Calculated properties

With ωB97M-V//r²SCAN+rVV10, we obtain for the reaction Mo(cht)(CO)3 → Mo(cht)(CO)2* + CO (Mo(cht)(CO)3 = tricarbonyl(cycloheptatriene)molybdenum) at a full inhibitor layer of (dimethylamino)trimethylsilane (bound by SiMe3(NMe2) + H* → SiC3H9* + C2H7N; 2.8 per nm²) on amorphous SiO₂ with 4.1 OH/nm² (1.45 nm² supercell) (remark: not checked against measurements; one patch of a glass that a learned potential made; the slab has a lower form) an E(separated products) − E(separated reactants) of 1.05 eV.
Calculations on the reaction [C6H6N]* + MoOCl4 → Cl* + [C6H6N]MoOCl3 at a full inhibitor layer of aniline (bound by aniline + OH* → C6H6N* + H2O; 4.5 per nm²), less one molecule per cell, on amorphous Al₂O₃ with 7.2 OH/nm² (1.11 nm² supercell) with HSE06-D3(BJ)//r²SCAN+rVV10 (remark: not checked against measurements; from a constrained structure, not a true saddle; its electronic state is in doubt; one patch of a glass that a learned potential made; the slab has a lower form) yield a ΔE_TS (vs. separated reactants) of -0.77 eV and a ΔE‡ (from the adsorbed state) of 0.67 eV.
Calculations on an N vacancy (charge -1; 3.3 Å into the amorphous Si3N4 from the interface; nearest its centre are Si at 1.4 Å, Si at 1.6 Å and N at 2.3 Å) in a stack of Si₃N₄/Si(001) stack with PBEsol on HSE06 geometries (remark: atoms' shifts narrowly missed their lab check; one small model of the interface) yield a defect-induced Si 2p BE shift in the initial-state approximation (one atom, 3.4 Å from the defect center) of -0.20 eV, a defect-induced Si 2p core-level binding energy shift (initial-state approximation, single atom at 3.5 Å from the defect centre, lower-valued of 2 groups there) of -0.65 eV and a defect-induced Si 2p core-level binding energy shift (initial-state approximation, single atom at 3.5 Å from the defect centre, higher-valued of 2 groups there) of -0.19 eV.
Calculations on bis(cyclopentadienyl)ruthenium adsorbed on a full inhibitor layer of bis(dimethylamino)dimethylsilane (bound by SiMe2(NMe2)2 → SiC6H17N2* + ½ H2; 1.9 per nm²), less one molecule per cell, on bare Ru(0001) surface (1.57 nm² supercell) with transition-state theory on r²SCAN+rVV10 (remark: not checked against measurements; it binds more strongly between the inhibitors; rates may be too high at low temperature; with estimated vibrations) yield an Arrhenius desorption activation energy of the intact molecule at 250 °C of 0.93 eV, a log10 of the attempt frequency for molecular desorption in s⁻¹ at 250 °C of 16.3, a base-10 logarithm of the rate constant for desorption of the intact molecule in s⁻¹ at 150 °C of 5.2, a base-10 logarithm of the rate constant for desorption of the intact molecule in s⁻¹ at 250 °C of 7.3 and a base-10 logarithm of the rate constant for desorption of the intact molecule in s⁻¹ at 350 °C of 8.7.
Calculations on an O atom (bonded to 4 Zn; 3.61 Å from the defect) at interstitial H (charge -1; as H on metal; nearest metals Zn at 1.7 Å, Zn at 1.7 Å, Zn at 2.9 Å, Ga at 3.0 Å and Zn at 3.3 Å) in amorphous phase of In-Ga-Zn-O with 1:3:6 cation stoichiometry with LAK on r²SCAN geometries (remark: such values missed their lab check; a learned potential made the glass; usually not the lowest form at this charge; includes a lasting rearrangement of the glass) yield a ¹⁷O C_Q of 2.81 MHz.
With PBE0-D3(BJ)//ωB97X-D3(BJ), we obtain for the gas-phase dissociative electron attachment e⁻ + GeMe3(StBu) → GeMe3 + StBu⁻ (remark: not checked against measurements) a reaction threshold energy from thermochemistry at 0 K of 1.41 eV.
With HSE06 on r²SCAN geometries, we obtain for an O atom (bonded to 2 In and 2 Zn at 2.03 to 2.14 Å) in amorphous InGaZnO4 (cooled at 3 K/ps) (defect-free, quenched sample 1) (remark: such values missed their lab check; a learned potential made the glass; the sign means little, as η is near 1) a ¹⁷O C_Q of 1.58 MHz.
Calculations on the ligand-exchange pathway from In(CH₃)₃ + SiH₂I₂ to In(CH₃)₂I + SiH₂ICH₃ in the gas phase with transition-state theory with Eckart tunneling on ωB97M-V//ωB97X-D3(BJ) (remark: not checked against measurements) yield a log10(k_∞/k_coll) at 100 °C of -16.0, a log10(k_∞/k_coll) at 200 °C of -13.9, a log10(k_∞/k_coll) at 300 °C of -12.6 and a log10(k_∞/k_coll) at 400 °C of -11.6.
Calculations on gaseous FeF(CO) (name: carbonylfluoroiron) with binary-encounter-Bethe (BEB) theory on Hartree-Fock orbitals with an ωB97M-V threshold (remark: not checked against measurements; its ionization threshold is unsure; Hartree-Fock's electronic state may differ from DFT's) yield a maximum of the total ionization cross section σ_ion(E) for electron collisions of 6.45 Å² and an electron impact energy at maximum σ_ion of 108 eV.
Calculations on an O atom (bonded to 3 Ga and 1 Zn; 2.71 Å from the defect) at an O vacancy (charge +2; the missing O was bonded to 1 In, 1 Ga and 1 Zn; nearest metals Zn at 1.7 Å, Ga at 2.0 Å, In at 2.3 Å, Ga at 2.6 Å and Ga at 2.8 Å) in amorphous In-Ga-Zn oxide (In:Ga:Zn = 1:3:2) with HSE06 on r²SCAN geometries (remark: such values missed their lab check; a learned potential made the glass) yield a ¹⁷O C_Q of 2.93 MHz.
Calculations on the C(O)-Hᵢ complex in baddeleyite (ZrO₂) (charge +1, on the O site with 3 Zr at 2.05 to 2.16 Å, atom: Zr with 6 O at 2.08 to 2.23 Å and 1 C at 2.20 Å, 2.2 Å from the defect) with r²SCAN yield a QTAIM atomic charge of Zr in the ground state of 2.50 e and a Zr Bader charge variation ΔQ with respect to the perfect lattice of -0.16 e.
Calculations on one Mn atom on free-standing graphene with a four-atom hole (one C and its three neighbours) whose 6 rim atoms each carry one H with r²SCAN+rVV10 (remark: this method missed its lab check) yield a binding strength at the deepest site, measured from the isolated atom (positive if bound) of 1.23 eV, an E_TS − E_free atom for penetration through the sheet of -0.18 eV, an energy at the most stable site relative to bulk Mn of 2.23 eV, a transition-state energy of through-layer migration, bulk manganese as reference of 3.28 eV, a lowest-energy-site energy with respect to an adatom on the pristine monolayer of -0.82 eV and a transition-state energy for passing through the sheet, relative to an adatom on the pristine sheet of 0.23 eV.
With r²SCAN, we obtain for an O atom (bonded to 3 Ga; 3.15 Å from the defect) at an O vacancy holding two H (charge 0; as two H on metals; the missing O was bonded to 3 Ga; nearest metals Ga at 1.7 Å, Ga at 1.9 Å, Ga at 2.1 Å, Ga at 2.9 Å and Ga at 3.2 Å) in amorphous Ga₂O₃ (a-Ga₂O₃) (remark: such values missed their lab check; a learned potential made the glass) a ¹⁷O C_Q of 6.33 MHz and an EFG asymmetry parameter η of 0.23.
With HSE06, we obtain for wurtzite AlN in which Be replaces 2.08% of the cations and O replaces 2.08% of the anions (zero stress, one Al₄₇BeN₄₇O special quasirandom structure (SQS)) a static relative permittivity ε_r normal to c at constant strain of 7.73 and a low-frequency dielectric constant for E ∥ c, clamped cell of 9.12.
Calculations on alpha-AuSe (r2SCAN-relaxed structure, b < c < a) with LAK (remark: without dispersion, so weakly bound layers or chains may lie too far apart; its Fermi surface is small, so slight doping could change this greatly) yield an average Fermi velocity of 3.90 ×10⁵ m/s.
With ωB97M-V/SMD//B3LYP-D4, we obtain for the reaction of H₂SO₄ with Ga(OH)₂(H₂O)–AsH₂ (model compound for GaAs) that cleaves the Ga–As linkage in aqueous solution (1 M pre-complexed etchant, +3 explicit H2O, new metal-ligand bond forms first) (remark: this method missed its lab check; the metal has fewer neighbors than in many solids, so may react far more easily than its film; the metal may hold too few waters; ωB97M-V's barriers on metals are below measured ones) a gas-phase electronic contribution to ΔG‡ at 25 °C of 119.5 kJ mol⁻¹, a ΔΔG‡_solv (continuum model, 25 °C) of -38.6 kJ mol⁻¹, a zero-point correction to the Gibbs free energy barrier at 25 °C of -14.0 kJ mol⁻¹, a thermal enthalpy component of the free energy barrier at 25 °C of -2.5 kJ mol⁻¹ and a -TΔS term in the Gibbs free energy barrier at 25 °C of 6.8 kJ mol⁻¹.
With r²SCAN, we obtain for interstitial B in Si2ON2 (Cmc21) a closest boron–oxygen distance, charge state -3 of 1.47 Å.
Calculations on interstitial hydrogen close to the interface of a-HfO₂ on 1L WSe₂ (0.4 Å into the monolayer WSe2 from interface 1, bonded to 1 O at charge +1, bonded to 1 Hf at charge -1) with r²SCAN+rVV10 (remark: one site in one model; shallow levels aren't counted; its depth differs with its charge) yield a stable charge q (E_F at the ML WSe₂ VBM) of 1 e and an equilibrium charge state (E_F at the 1L-WSe₂ CBM) of -1 e.
With ωB97M-V/C-PCM//B3LYP-D4, we obtain for cleavage of the Zr–O bond of Zr(OH)₃–OSi(OH)₃, a molecular model of zirconium silicate, by H₂O₂ in aqueous solution with retention of the O–O linkage (3 extra explicit H2O, [etchant] = 1 M, incoming ligand coordinates to the metal first) (remark: this method missed its lab check; includes the metal's uptake of water; the metal may hold too few waters; forms with a further bridge, which can be much lower, were left out) a reactant-complex free energy at 25 °C, referenced to the free reactants of -25.0 kJ mol⁻¹, a free energy of the Zr–O bond-forming transition state TS1 relative to the isolated reactants at 25 °C of -18.3 kJ mol⁻¹, a Gibbs energy change at 25 °C from the separated reactants to the first intermediate (bond uncleaved, metal bearing a new group other than water) of -56.6 kJ mol⁻¹, a Gibbs free energy change from the isolated reactants to the second transition state (involving 3 H transfers) at 25 °C of -20.5 kJ mol⁻¹, a Gibbs free energy of the second intermediate (bond intact, new non-water ligand on the metal) relative to the separated reactants at 25 °C of -67.2 kJ mol⁻¹ and a relative Gibbs energy of transition state 3 (Zr-O formation and 2 H transfers, separated reactants = 0, 25 °C) of -31.5 kJ mol⁻¹.
With r²SCAN+rVV10, we obtain for a freestanding Hf₀.₅Zr₀.₅O₂ membrane with (1̄11) faces and 5 cation layers, derived from the monoclinic P21/c polymorph (alternating planes of hafnium and zirconium, subjected to a biaxial strain of -1.5%, pristine surfaces) (remark: not checked against measurements) an average bond distance in metal layer 1 counting from the face with the higher vacuum energy of 2.104 Å, an average bond distance in metal layer 2 counting from the face with the higher vacuum energy of 2.123 Å, an average bond distance in metal layer 3 counting from the face with the higher vacuum energy of 2.123 Å, an average bond distance in metal layer 4 counting from the face with the higher vacuum energy of 2.123 Å and an average bond distance in metal layer 5 counting from the face with the higher vacuum energy of 2.102 Å.
With LDA, we obtain for (Sr, Ti)-codoped w-GaN with Sr on 8.33% and Ti on 8.33% of cation sites (zero stress, one Ga₄₀Sr₄Ti₄N₄₈ special quasirandom structure (SQS)) (remark: not checked against measurements) a c-axis longitudinal acoustic velocity with piezoelectric stiffening of 7.32 km s⁻¹.
With RPBE on r²SCAN+rVV10 geometries, we obtain for single Al atom on freestanding 1T-HfSe₂ monolayer with one Se vacancy in the top Se layer (remark: not checked against measurements; assumes that the spin changes freely) a ΔE‡ for downward passage through the sheet, relative to the landing site on the upper face of 1.40 eV and an E_a for penetration of the sheet from below, from the landing site of 1.09 eV.
Calculations on antipolar o-ZrO₂ (Pbca) with 3.12% of cation sites occupied by Sc and 3.12% by Nb (zero stress, one Zr₃₀ScNbO₆₄ special quasirandom structure (SQS)) with LDA (remark: not checked against measurements) yield a relative energy with respect to the ferroelectric Pca2_1 phase of -13.2 meV per formula unit.
Calculations on the elementary step MoO₂(NH₃)Br* → MoO₂(HBr)(NH₂)* on β-Mo₂N(001) with Mo/N termination with harmonic transition-state theory on optB88-vdW//rev-vdW-DF2 (remark: the same calculation in rev-vdW-DF2 missed its lab check on barriers; only an estimate, as no saddle converged) yield a log₁₀ of the forward rate constant k_f (s⁻¹) at 200 °C of -26.3, a log₁₀ of the forward rate constant k_f (s⁻¹) at 300 °C of -19.2, a log₁₀ of the forward rate constant k_f (s⁻¹) at 400 °C of -14.2 and a decadic logarithm of the backward rate coefficient in s⁻¹ at 300 °C of -8.1.